Computed values

Pb2SiC [R3m, No. 160] | GGA-PBEsol | E_f: 0.64 eV atom⁻¹
PtAu4Mg4 [I4/mmm, No. 139] | GGA-PBEsol | E_f: -0.52 eV atom⁻¹
Sc3PBi2 [P-3m1, No. 164] | vdW-DF (remark: doubtful: it includes the strain energy of another functional's geometry) | E_f: -0.92 eV atom⁻¹
Ba2PtCuSb2 [P-6m2, No. 187] | MACE-MPA-0 (machine-learned potential) | E_f: -0.83 eV atom⁻¹